According to optPBE-vdW, cubic Nb₄Ru₈LiIn₃ intermetallic in Pm3̄m, no. 221 has a density of states within about 0.4 eV of the Fermi level of 0.615 states/eV per atom and an energy of mixing from NbRu2Li and NbRu2In in the Fm-3m structure of 15.12 meV/atom.

At the mTASK level, a nanosheet of orthorhombic SSeW in Pnnm, no. 58 (1L) shows a hole mass (harmonic mean over directions) of 0.373 m_e.

According to WC, Ag on the Pt site (Ag_Pt) (next to 3 Al, 3 Cu and 6 Pt) in rhombohedral Pt₃Cu₂Al₂ intermetallic in R3m, no. 160 (16.7% Ag-doped) has a density of states within about 0.4 eV of the Fermi level of 0.436 states/eV per atom.

According to DFT-PBEsol, hexagonal BiNa₃Sb₂Sr₃(101̄0) surface in P6̄2m, no. 189 (21.3 Å thick) has an electron affinity of 2.40 eV.

According to PET-OMat-S (machine-learned potential), a neutral P vacancy defect (Vac_P) (site 4 of 5) in trigonal AsGa₃In₃P₅ in P3m1, no. 156 (36-atom cell, μ_i = μ_i(pure element)) has a defect formation energy of 2.00 eV.

At the DFT-r2SCAN level, orthorhombic MoPtPd intermetallic in Imm2, no. 44 shows a volume of 14.9 Å³/atom.

According to MACE-MPA-0 (machine-learned potential), monoclinic Ba₂Mg₃Pt₂ intermetallic in C2/m, no. 12 (remark: without LO-TO splitting) has a top optical phonon of 266 cm-1.

At the rVV10 level, a nanosheet of monoclinic SbScSeTe₂ in C2/m, no. 12 (1L) shows a hole mass (harmonic mean over directions) of 0.501 m_e.

At the HSE06+D3(BJ) level, Lu substituting for Ba in BaH5O3Cl in P4/nmm (1 in 4) (remark: doubtful: it includes the strain energy of another functional's geometry) shows a substitution energy of 3.69 eV.

According to SevenNet-0 (machine-learned potential), Cu on the Pt site (Cu_Pt) (site 2 of 2) in D022 Pt₃V in I4/mmm, no. 139 (substituted fraction x = 1/24) has a substitution energy of 0.45 eV.

According to DFT-PBEsol, Al on the Ni site (Al_Ni) (next to 4 Fe and 8 Ni) in tetragonal FePtPdNi₅ intermetallic in P4/mmm, no. 123 (substituted fraction x = 1/20) has a lattice constant a of 3.690 Å, a lattice constant c of 6.920 Å, a mean distance from the doped site to its 12 nearest neighbours of 2.522 Å and a change in volume per atom of 0.514 %.

At the PBEsol+D3 level, a nanosheet of rhombohedral calcium bismuth sulfide CaBi₂S₄ in R3̄m, no. 166 (2 ML) shows an ionization energy of 6.22 eV.

According to HISS, tetragonal Ag₂NiO₂Se₂Sr₂(1 0 0) surface in I4/mmm, no. 139 (7.9 Å thick) has a largest spin moment on one atom of 1.724 μB.

According to DFT-PBEsol, trigonal PbSe₂Sn₂Te in P3m1, no. 156 has a hole mass (harmonic mean over directions) of 0.348 m_e.

According to r2SCAN+D3(BJ), a neutral Mg vacancy in Mg2GeO4 in Pbam (28-atom cell) has a calculated widest gap near the Fermi level of 3.136 eV and a calculated gap between filled and empty levels of 0.452 eV. As measured, Mg2GeO4 (spinel, Fd-3m) has an optical gap of 5.1 eV (film, spectroscopic ellipsometry).

According to PBEsol+DMFT, Ru on the Fe site (Ru_Fe) (8-fold site) in trigonal iron aluminum silicide Fe₃Al₂Si in P3̄m1, no. 164 (substituted fraction x = 1/27) has a largest lasting moment of a d shell in the paramagnet of 0.377 μB and a largest instantaneous moment of a d shell of 1.653 μB.

According to DFT-HSE06, Li substituting for Ge in GeSe2 in I-42d (1 in 10) has a calculated widest gap near the Fermi level of 1.603 eV, a calculated gap between filled and empty levels of 0.000 eV, a net spin moment of the cell of 3 μB and a largest spin moment on one atom of 0.371 μB. In experiments on undoped GeSe2 (amorphous), the optical gap is 2.18 eV (298 K, Tauc gap).

According to PET-OMAD-S (machine-learned potential), As substituting for S in Ag2HgSiS2Se2 in Fmm2 (1 in 8) has a substitution energy of 1.30 eV.

At the HISS level, Ni substituting for Zn in CaZnSi in P63/mmc (1 in 8) shows a density of states within about 0.4 eV of the Fermi level of 0.180 states/eV per atom.

At the DFT-r2SCAN level, the (001) surface of AuBiO2 in P21/m (11.8 Å film) shows a surface energy of 0.22 J/m2.

At the DFT-r2SCAN level, stannite copper iron tin sulphide(1 0 0) surface (10.8 Å thick) (remark: not the ground state) shows a work function of 5.67 eV.

At the DFT-PBEsol level, monoclinic zirconium cobalt germanide Zr₂CoGe(0 0 1) surface in P2₁/m, no. 11 (13.7 Å thick) shows a work function of 2.99 eV.

According to EAM (force field), hexagonal Pt₂Pd₇ intermetallic in P6̄2m, no. 189 has a bulk modulus of 174 GPa.

At the DFT (LDA) level, a neutral Sb vacancy defect (Vac_Sb) (site 2 of 2) in rhombohedral AsB₄PSb₂ in R3m, no. 160 (32-atom supercell) (remark: doubtful: the moment doesn't fit the electron count, so bands are partly filled on this k-mesh) shows a calculated gap between filled and empty levels of 0.000 eV.

According to HSEsol, a (101) film of Hf2Ni2Ga (about 12 Å thick (on the ordered crystal's own axes), with Pt for the outermost Ni) has a density of states within about 0.2 eV of the Fermi level of 0.476 states/eV per atom.

At the DFT-PBEsol level, tetragonal Ta₅Mo₂ intermetallic in I4/mmm, no. 139 shows a volume of 16.9 Å³/atom.

At the PBEsol+DMFT level, tetragonal Cd₄FeOTe₄ in I4̄, no. 82 shows a calculated band gap of 0.00 eV.

According to PET-OMAD-S (machine-learned potential), a neutral Pt vacancy defect (Vac_Pt) (3-fold site) in rhombohedral platinum sesquisulfide in R3̄m, no. 166 (40-atom host supercell, Pt-rich regime) (remark: doubtful: it includes the strain energy of another functional's geometry) has a defect formation energy of 2.42 eV.

According to DFT-r2SCAN, HfTi3VN5 in R3m (remark: doubtful: a missing or small moment may come from starting with too little spin, or none) has a lattice constant a of 3.034 Å and a lattice constant c of 36.73 Å.

At the optB88-vdW level, a (1 0 0)-oriented surface of tetragonal Pt₂AgGa₂ intermetallic in P4/mbm, no. 127 (3.7 Å thick) shows a work function of 5.04 eV.

At the DFT-r2SCAN level, the (100) surface of Zr5NbC5 in C2/m (14.7 Å film) shows a density of states within about 0.2 eV of the Fermi level of 0.373 states/eV per atom.

At the DFT-HSE06 level, Si on the Cu site (Si_Cu) in tetragonal copper indium ditelluride in I4̄2d, no. 122 (substituted fraction x = 1/8) shows a calculated widest gap near the Fermi level of 0.398 eV and a calculated gap between filled and empty levels of 0.000 eV. When undoped CuInTe2 (chalcopyrite, I-42d) is measured, the band gap is 0.95 eV (298 K).